{"compound": "C15H11NO", "space_group": "P-1", "method": "r2SCAN+rVV10", "hole effective mass at 6 degrees from the crystallographic a direction [m_0]": 2.5, "hole effective mass at 12° from the b axis [m_0]": 10, "valence-band hole effective mass at an angle of 10° to the reciprocal axis c* [m_0]": 27}
{"compound": "MgFeIr4Ga2", "space_group": "P4/mmm", "method": "r2SCAN", "magnetic moment [μB per atom]": 0.54}